Calculated properties

- Ba4NiAu in C2/m: r²SCAN average volume per atom 47.1 Å^3/atom